Calculated properties

formula  symmetry  case  method  adsorption energy of the undissociated H2O molecule with the r²SCAN meta-GGA [eV]
Ni-Cu compound Ni2Cu  Pmmn  (001) surface  DFT-r2SCAN  -0.47
Nb6AgBi  Pm-3  (100) surface  DFT-r2SCAN  -0.84